Computed values

PBEsol predicts that In2HoO4Cl (P4/mmm) has a DOS within ~0.2 eV of E_F of 0.937 states/eV per atom, a spin polarization near the Fermi level of -94.75 % and a maximum atom-resolved spin moment of 3.935 μ_B.
PBEsol predicts that NiMnFe8 (P3m1) has a DOS within ~0.2 eV of E_F of 1.244 states/eV per atom, a spin polarization near the Fermi level of -3.37 % and a maximum atom-resolved spin moment of 0.857 μ_B.
PBEsol predicts that In2Al3N3P2 (R3m) (on the lattice of Ga2Al3N3P2) has a DOS within ~0.2 eV of E_F of 0.133 states/eV per atom.
PBEsol predicts that La2InTe (Cmcm) has a DOS within ~0.2 eV of E_F of 0.750 states/eV per atom.
PBEsol gives CaPdCuGa2 (I-4m2) (at 5 GPa) a DOS within ~0.2 eV of E_F of 0.496 states/eV per atom.
MN15-L gives Ni5Ti (Cmmm) a DOS within ~0.2 eV of E_F of 0.954 states/eV per atom.
WC gives Pd3AgCu2Au2 (R3m) a DOS within ~0.2 eV of E_F of 0.360 states/eV per atom.
LDA predicts that Hf3PbO (Cmcm) has a DOS within ~0.2 eV of E_F of 0.579 states/eV per atom.
PBEsol predicts that alpha-Sr2VO4 (I4/mmm) (-1.5% biaxial strain in the (100) plane, other dimensions held) has a DOS within ~0.2 eV of E_F of 0.319 states/eV per atom, a spin polarization near the Fermi level of 82.25 %, a maximum atom-resolved spin moment of 0.730 μ_B, an E_strained − E_unstrained of 7.034 meV per atom and an average in-plane normal stress (+ tensile, − compressive) of -5.685 GPa.
rev-vdW-DF2 gives AgMn2Nb3 (P4/mmm) a DOS within ~0.2 eV of E_F of 0.685 states/eV per atom.
r2SCAN gives V5ReFe4 (P4/mmm) (remark: doubtful) a DOS within ~0.2 eV of E_F of 0.718 states/eV per atom, a spin polarization near the Fermi level of 25.69 %, an arithmetic mean of the Voigt and Reuss shear moduli of 101.2 GPa, a Young's modulus (Voigt–Reuss–Hill average) of 245.0 GPa, an elastic stiffness constant C11 of 283.8 GPa and an elastic stiffness constant C12 of 77.78 GPa.
r2SCAN gives TaAl2C2 (Immm) (under 1.5 GPa pressure) a DOS within ~0.2 eV of E_F of 0.345 states/eV per atom.
LDA gives Ga2Zn2YLa (P-3m1) a DOS within ~0.2 eV of E_F of 0.530 states/eV per atom.
PBEsol gives In2HgPt3 (P4/mmm) a DOS within ~0.2 eV of E_F of 0.441 states/eV per atom.
r2SCAN gives γ′-AlPt3 (-0.8% biaxial strain parallel to (110)) a DOS within ~0.2 eV of E_F of 0.641 states/eV per atom, a ⟨v_F⟩ of 4.027 10⁵ m/s, an E_strained − E_unstrained of 2.510 meV per atom and an average in-plane normal stress (+ tensile, − compressive) of -3.431 GPa.
HSE06 gives Cu3Pt2 (R-3m) a DOS within ~0.2 eV of E_F of 0.324 states/eV per atom.